{"compound": "orthorhombic ZrTaN3", "space_group": "Ibca, No. 73", "method": "DFT (r2SCAN)", "E_f [eV per atom]": -1.54}
{"compound": "monoclinic PaNiAg4", "space_group": "C2, No. 5", "method": "DFT (r2SCAN)", "E_f [eV per atom]": -0.07}